Computed values

1. tetragonal Co2Ge2Th (space group P4/nmm), spins alternating (110) planes: DFT (LDA) density of electronic states g(E) within roughly 0.2 eV on either side of the Fermi level 0.914 states/eV per atom, total energy with respect to the ferromagnetically initialised solution 0.01 meV per Co atom
2. Sr2HfFeO6 (space group Fm-3m), +1.6% biaxial strain in the (001) plane, other dimensions held: AM05 density of electronic states g(E) within roughly 0.2 eV on either side of the Fermi level 0.405 states/eV per atom, spin polarization ratio near the Fermi energy -94.05 %, largest on-site spin moment 1.748 μ_B
3. tetragonal ordered Sr0.5Ca0.5AlO3 (space group P4/mmm): DFT-PBEsol density of electronic states g(E) within roughly 0.2 eV on either side of the Fermi level 0.625 states/eV per atom
4. tetragonal CNNb2 (space group P4/mmm): DFT-PBEsol density of electronic states g(E) within roughly 0.2 eV on either side of the Fermi level 0.449 states/eV per atom, mean Fermi speed 7.657 10⁵ m/s